Computed values

- Pb4Sn4Se2Te5S (space group C2/m, No. 12): CAM-B3LYP (remark: doubtful: the cell and its end members may not have kept one structure) ΔE_mix vs. Cmmm Pb2Sn2SeTe3 and Cmmm Pb2Sn2SeS3 7.759 meV/atom